Within DD-PBE0 on HSE06 geometries, Sb on Si's site next to a vacancy of Si in diamond cubic Si (Fd-3m) (charge 0, spin 1/2, about Cs symmetry, nucleus: Si with 3 Si at 2.36 to 2.50 Å, 3.67 Å from the atom with the most spin, mean of 2 alike) (remark: the ground state is unsure; the isotropic part lacks core polarization) is found to have an isotropic ²⁹Si hyperfine coupling a of -14.2 MHz and an axial ²⁹Si hyperfine coupling b (A∥ = a + 2b) of -1.24 MHz.